* substrate-free HfO2 film with a thickness of 8 cation layers, cut parallel to the (101) plane of the polar Pca21 crystal, polar c axis, 1×2 supercell, 1 OH⁻ adsorbed on the positive surface and as many H⁺ on the negative surface per 73 Å² cell: r2SCAN+rVV10 (remark: not checked against measurements) average M–O_2c bond length on the positive polar face 2.00 Å, average Bader charge of O_2c on the P+ surface -1.27 e, average M–O_3c bond length on the positive polar face 2.12 Å, average Bader charge of O_3c on the P+ surface -1.32 e, ⟨d(M–OH)⟩ for μ_2-OH on the P+ face 2.22 Å, mean q_Bader of OH bound to 2 cations (P+ surface) -0.68 e
* cubic cobalt monosilicide (CoSi) in P2_13, No. 198, unsupported 0.66-nm-thick nanosheet with (100) faces, made, 12-atomic-layer slab, Co/Si termination on both sides, each cleaved 0.87 Å above the next Co/Si layer, in-plane current along the less conductive <100> direction at 300 K: r²SCAN (remark: not checked against measurements; magnetic here, unlike the bulk, perhaps spuriously; functionals differ widely on its moments) ballistic conductance per unit width 3.21 G₀/nm, G_ballistic/A 0.378 ×10¹⁵ S/m², ballistic conductance per unit area relative to bulk 5.75, σ/σ_bulk in the constant relaxation time approximation with τ = τ_bulk 8.96, percentage of ballistic conductance carried by majority-spin electrons 64 %
* gas-phase dissociative ionization e⁻ + CuCp(thf) → CuCp⁺ + THF + 2 e⁻, thf: tetrahydrofuran: r2SCAN-D4//ωB97X-D3(BJ) (remark: not checked against measurements) thermodynamic threshold energy at 0 K 8.65 eV
* silicon (Si), C_i–Ga_Si complex, charge 0, spin 1/2, about C2v symmetry, nucleus: Si with 4 Si at 2.34 to 2.36 Å, 5.25 Å from the atom with the most spin, mean of 4 alike: HSE06 (remark: the isotropic part lacks core polarization) weakest principal silicon-29 hyperfine coupling -10.5 MHz, ²⁹Si A-tensor principal component of second-largest magnitude -10.9 MHz, ²⁹Si principal hyperfine coupling constant of largest magnitude -15.0 MHz
* indium phosphide (InP), Ru_In: r2SCAN+rVV10 Bader charge of the Ru atom in charge state +1 0.26 e, Bader charge of the Ru atom in charge state 0 0.22 e
* the reaction CHNH* → HCN* + H* on Cu(111): harmonic transition-state theory on optB88-vdW//rev-vdW-DF2 (remark: the same calculation in rev-vdW-DF2 missed its lab check on barriers) log10 kf(200 °C) in s⁻¹ 1.4, log10 kf(300 °C) in s⁻¹ 3.6, log10 kf(400 °C) in s⁻¹ 5.2, log₁₀(k_−1/s⁻¹), reverse step, per site with θ = 1 for each reacting adsorbate, T = 300 °C 3.5
* *AlH(CH3)2Cl → *Al(CH3)2Cl + *H on theta-CuAl2(001) (Al-terminated): RPBE//rev-vdW-DF2 (remark: this method puts whole depositions too far uphill; an adsorbate has partly split) ΔrE for separately adsorbed species 0.14 eV
* CpH adsorbed on Si-terminated HfSi(210) (axes b < c < a): rev-vdW-DF2 (remark: this method missed its lab check on binding energies) free energy of adsorption with harmonic vibrational contributions at 200 °C and 10 Pa 0.18 eV, free energy of adsorption with harmonic vibrational contributions at 300 °C and 10 Pa 0.45 eV, free energy of adsorption with harmonic vibrational contributions at 400 °C and 10 Pa 0.73 eV
* aqueous cleavage of the In-O bond of In(OH)2(H2O)-OSn(OH)3 (a cluster model of an oxide of In, Ga, Zn or Sn, such as IGZO or ITO) by HF, microsolvated by 3 extra waters, 1 mol/L etchant, metal binds the entering ligand first: ωB97M-V/SMD//B3LYP-D4 (remark: this method missed its lab check; the metal has fewer neighbors than in many solids, so may react far more easily than its film; the metal may hold too few waters; ωB97M-V's barriers on metals are below measured ones; forms with a further bridge, which can be much lower, were left out) in vacuo electronic energy contribution to the free energy of activation at 25 °C 9.3 kJ mol⁻¹, implicit solvation contribution to the free energy barrier at 25 °C 29.7 kJ mol⁻¹, ΔZPVE term in ΔG‡ (25 °C) 4.2 kJ mol⁻¹, thermal enthalpy contribution to ΔG‡ at 25 °C -5.8 kJ mol⁻¹, contribution of the entropy of activation to ΔG‡ at 25 °C (−TΔS‡) 12.1 kJ mol⁻¹
* the gas-phase dissociation AlHF2 → AlHF + F: ωB97M-V//ωB97X-D3(BJ) (remark: not checked against measurements) BDE(0 K) 6.79 eV
* vacant O site in amorphous In–Ga–Zn oxide (In:Ga:Zn = 3:2:1), S1 (174-atom structural model): HISS (remark: a learned potential made the glass; not checked against measurements) EC − ε(+2/0) with each charge state at its lowest-energy site 0.05 eV
* the gas-phase reaction TaBr5 + H2O → TaBr4(OH) + HBr: r2SCAN-D4//PBE0-D3(BJ) (remark: not checked against measurements) molar enthalpy of reaction, Δ_rH_m, at 298 K -8.7 kJ mol⁻¹
* bixbyite yttrium oxide, H_i–N_O complex, lowest formation energy configuration for each q: DD-r2SCAN (remark: the pair may not be bound; not checked against measurements) (−2/0) CTL above the VBM 5.27 eV, ∂(ε(0/-2) − E_VBM)/∂P 15 meV/GPa, d(EC − ET)/dp, 0/-2 level 14 meV/GPa
* gas-phase reaction AlMe2(OiPr) + NH3 → AlMe(NH2)(OiPr) + CH4: CCSD(T)//PBE0-D3(BJ) (remark: not checked against measurements) molar enthalpy of reaction, Δ_rH_m, at 298 K -94.8 kJ mol⁻¹
* gallium phosphide (GaP), O_P, charge state +1, free-carrier scattering neglected, defect concentration 1 × 10²⁰ cm⁻³: HSE06 (partly with r2SCAN force constants) + T-matrix and Boltzmann transport (remark: the same calculation in r2SCAN missed its lab check on dopants that give free carriers; the defect's scattering is probably a little low) mode-averaged phonon-defect scattering rate at ν = 0.5 THz 0.036 ns⁻¹, mode-averaged phonon-defect scattering rate at ν = 1 THz 0.81 ns⁻¹, mode-averaged phonon-defect scattering rate at ν = 1.5 THz 9.0 ns⁻¹, mode-averaged phonon-defect scattering rate at ν = 2 THz 78 ns⁻¹, mode-averaged phonon-defect scattering rate at ν = 3 THz 41 ns⁻¹
* hydroxylated monoclinic ZrO2(-111), with 4.5 bridging OH per nm², reaction O-[C3H9Si]* + Hf(NMe2)4 → O-Hf(NMe2)3* + [C3H9Si]NMe2 (Hf(NMe2)4 = tetrakis(dimethylamido)hafnium) at a full inhibitor layer of (dimethylamino)trimethylsilane (bound by SiMe3(NMe2) + H* → SiC3H9* + C2H7N; 3.0 per nm²), less one molecule per cell,, 1.33 nm² cell: r2SCAN+rVV10 (remark: not checked against measurements; the separated products may be too high) reaction energy including product desorption, relative to the separated reactants -0.53 eV